Calculated properties

Within PBE, TaIr (P4/mmm) is found to have a heat of formation of -0.60 eV atom⁻¹.

Within r2SCAN, TaIn3 (I4/mmm) is found to have a volume of 20.7 Å3/atom.

Within r2SCAN+rVV10, H4 Na2 Pt1 (I4/mmm) is found to have a shear modulus of elasticity of 14.8 GPa and an elastic modulus of 37.7 GPa.

Within r2SCAN+rVV10, Rb2SeCl4 (P4/mmm) is found to have an electron effective mass m* of 0.81 m₀.

VPtSi (Pnma) was studied in r2SCAN, where its density equals 10.53 g/cm^3, its energy relative to the most stable decomposition products equals -97 meV atom⁻¹ and its cohesive energy Ec equals 5.79 eV atom⁻¹.

Mo1 S1 Se1 (Pm) was studied in r2SCAN, where its density equals 5.61 g/cm^3, its energy relative to the most stable decomposition products equals 2 meV atom⁻¹ and its cohesive energy Ec equals 4.57 eV atom⁻¹.

Within r2SCAN, S5 Sr4 Yb1 (I4/m) is found to have a volume of 26.4 Å3/atom.

Be1 H1 N1 (P6/m) was studied in r2SCAN+rVV10, where its heat of formation equals -0.81 eV atom⁻¹.

Within linear response in PBEsol, Cu1 Li2 Si2 (I4_1/amd) is found to have an electron-phonon coupling constant of 0.29.

In4 Sb5 Zn1 (I-4) was studied in PBEsol, where its PBEsol temperature derivative of pressure at constant volume and 300 K equals 0.76 MPa/K.

Within r2SCAN, Ge2 N2 O1 (Pbcn) (temperature: 300) is found to have a LTC in the direction of easiest heat flow at 300 K from the phonon Boltzmann equation at the r2SCAN level of 24.51 W/(m·K), a r2SCAN phonon thermal conductivity κph in the direction of poorest heat conduction at 300 K of 15.01 W/(m·K), a r2SCAN anisotropy ratio (max/min) of the lattice thermal conductivity κL at 300 K of 1.6, a r2SCAN-BTE orientationally averaged lattice thermal conductivity at 300 K in the isotopically pure limit of 21.37 W/(m·K), a mode-averaged phonon linewidth normalized by frequency at 300 K with the r2SCAN meta-GGA of 1.1 % and a coherence fraction κC/(κP + κC) at 300 K from r2SCAN BTE calculations of 2 %.

S6 Sb1 Ta3 (Cm) was studied in HSE06, where its computed lowest direct bandgap equals 0.57 eV.

Within r2SCAN, 1T-NbTe2 is found to have a density of 6.73 g/cm^3, an energy relative to the most stable decomposition products of 35 meV atom⁻¹, a cohesive energy Ec of 4.17 eV atom⁻¹ and a N(EF) of 0.52 per eV per atom. As measured, NbTe2 (C2/m) has a density of 7.62 g/cm³.

Within r2SCAN+rVV10, PbSb2O6 (P-31m) is found to have a density of 6.95 g/cm^3, an energy relative to the most stable decomposition products of -64 meV atom⁻¹ and a cohesive energy Ec of 4.47 eV atom⁻¹.

Cd1 F4 Rb2 (I4/mmm) was studied in r2SCAN+rVV10, where its heat of formation equals -2.80 eV atom⁻¹.

Within PBEsol, NaPdPb (P21/m) is found to have a volume of 24.9 Å3/atom.